DFT results

- Ga2B3N4P (R3m, No. 160): PET-MAD-S 1.6 (machine-learned potential) (remark: doubtful: it includes the strain energy of another functional's geometry) formation energy from the elements -0.59 eV/atom
- ordered GeHf0.5Zr0.5O3 (P4/mmm, No. 123): LAK (remark: doubtful) direction-averaged hole mass mh (harmonic mean) 1.641 mₑ
- ZnIn2SiO6 (R-3, No. 148), +2% (0001) biaxial strain: PBE strain perpendicular to the (0001) plane -0.932 %
- ordered Mg0.5Zn0.5O (Cm, No. 8), -0.75% (001) biaxial strain: PBEsol static dielectric constant ε0 7.5
- 2H-Si0.5Ge0.5, -2.4% uniaxial deformation along [0001]: PBE energy relative to the unstrained structure 7.105 meV per atom, uniaxial stress (tension positive) -4.332 GPa
- Pb3ZrTi2O9 (Cmm2, No. 35): PBE formation energy from the elements -2.36 eV/atom
- ReB2 (Pmmn, No. 59): PET-OMat-S (machine-learned potential) formation energy from the elements -0.35 eV/atom
- SnPt2S6 (P-3m1, No. 164), +1% (0001) biaxial strain: PET-OMat-S+D3(BJ) (machine-learned potential) V/N 19.1 A^3/atom
- AlB3Sb4 (P-6m2, No. 187): SCAN computed band gap Eg 0.00 eV
- ordered SnS0.25Se0.5Te0.25 (Pm, No. 6): rev-vdW-DF2 formation energy from the elements -0.44 eV/atom
- In4P2AsSb (Amm2): r2SCAN formation energy from the elements -0.31 eV/atom
- ZnSnS3 (R3c): PBE+D3(BJ) formation energy from the elements -0.53 eV/atom